amorphous oxide with a metal composition of In:Ga:Zn = 1:3:6, Ga atom (bonded to 4 O; 2.50 Å from the defect) at interstitial H (charge +1; as a hydroxyl; nearest metals Zn at 2.4 Å, Ga at 2.4 Å, Ga at 2.5 Å, Ga at 2.5 Å and Zn at 2.6 Å) | LAK on r2SCAN geometries (remark: such values missed their lab check; a learned potential made the glass; includes a lasting rearrangement of the glass) | C_Q (e²qQ/h) of ⁷¹Ga 22.6 MHz
gas-phase dissociative ionization e⁻ + GeMe2(vinyl) → GeMe(vinyl) + CH3⁺ + 2 e⁻ | CCSD(T)//ωB97X-D3(BJ) (remark: not checked against measurements) | 0 K thermochemical limit for the reaction 11.81 eV